DD-RSH-CAM gives Ca on Mo's site in scheelite-type CaMoO4 in I41/a an ε(−1/−2) − E_v of 4.00 eV, an E_c − ε(−1/−2) of 2.81 eV, an ε(−2/−3) − E_v of 4.31 eV, an E_c − ε(−2/−3) of 2.50 eV, an ε(−3/−4) − E_v of 4.38 eV and an E_c − ε(−3/−4) of 2.42 eV. r2SCAN with HSE06 band edges gives an O self-interstitial (O_i) in barium orthovanadate (Ba3V2O8) in R-3m, #166 an ε(+2/+1) − E_v of 0.45 eV, an E_c − ε(+2/+1) of 4.93 eV, an ε(+1/0) − E_v of 1.10 eV, an E_c − ε(+1/0) of 4.28 eV, an ε(0/−1) − E_v of 3.19 eV and an E_c − ε(0/−1) of 2.19 eV. HSE06 predicts that interstitial O in TlCd(NO2)3 in R3 has an ε(0/−1) − E_v of 1.21 eV, an E_c − ε(0/−1) of 2.65 eV, an ε(−1/−2) − E_v of 3.50 eV and an E_c − ε(−1/−2) of 0.35 eV. r2SCAN predicts that a complex of a Ge-for-Ga substitution and a Ga monovacancy (Ge_Ga–V_Ga) in beta-gallium(III) oxide (remark: the host may rearrange around Ge_Ga–v_Ga(+1)) has an ε(+1/0) − E_v of -0.06 eV. r2SCAN with HSE06 band edges gives a Cl-for-O substitution (Cl_O) in strontium zinc oxide (SrZnO2) in Pnma, #62 (on the 4c site with fractional coordinates (0.26, 0.25, 0.46)) an ε(+1/0) − E_v of 3.82 eV and an E_c − ε(+1/0) of 0.03 eV. HSE06 gives a Te self-interstitial (Te_i) in Ba5SnTe6 in C2/m, #12 (remark: further charges may be stable) an ε(+4/+2) − E_v of 0.29 eV, an E_c − ε(+4/+2) of 2.01 eV, an ε(+2/0) − E_v of 0.61 eV, an E_c − ε(+2/0) of 1.68 eV, an ε(0/−2) − E_v of 1.92 eV and an E_c − ε(0/−2) of 0.38 eV. HSE06 predicts that a N-for-S substitution (N_S) in Ag2MgSiS4 in I-4, #82 (remark: further charges may be stable) has an ε(0/−1) − E_v of 0.60 eV and an E_c − ε(0/−1) of 2.33 eV. DD-RSH-CAM gives an O monovacancy (V_O) in Mg2(BO3)F in Pnma, #62 (on the 4c site with fractional coordinates (0.03, 0.25, 0.86)) (remark: further charges may be stable) an ε(+2/+1) − E_v of 4.79 eV, an E_c − ε(+2/+1) of 4.48 eV, an ε(+1/0) − E_v of 5.31 eV, an E_c − ε(+1/0) of 3.96 eV, an ε(0/−2) − E_v of 8.25 eV and an E_c − ε(0/−2) of 1.03 eV. r2SCAN with HSE06 band edges gives N on Se's site in YScO2Se in P21/m (remark: further charges may be stable) an ε(+2/+1) − E_v of 0.28 eV, an E_c − ε(+2/+1) of 2.97 eV, an ε(+1/−1) − E_v of 0.92 eV and an E_c − ε(+1/−1) of 2.32 eV. HSE06 predicts that S vacancy in Rb3Ac2BiS6 in C2/m (site 8j at 0.23 0.34 0.71) has an ε(+2/0) − E_v of 1.98 eV and an E_c − ε(+2/0) of 1.77 eV. r2SCAN with HSE06 band edges predicts that N on Se's site in Ag2Al2Se3S in C2 (site 4c at 0.25 0.73 0.72) (remark: further charges may be stable) has an ε(0/−1) − E_v of 0.55 eV and an E_c − ε(0/−1) of 1.95 eV. HSE06 predicts that a Sn-for-In substitution (Sn_In) in InAlTe3 in Cc, #9 has an ε(+1/0) − E_v of 0.88 eV, an E_c − ε(+1/0) of 0.73 eV, an ε(0/−1) − E_v of 1.03 eV and an E_c − ε(0/−1) of 0.57 eV.